We ran DFT-r2SCAN on B2 HfCo (space group Pm-3m) and found that its K<sub>0</sub> is 152 GPa. We ran r2SCAN+U on MnFeO3 (space group R3) and found that its calculated smallest valence-to-conduction band separation at the same k-point is 0.45 eV.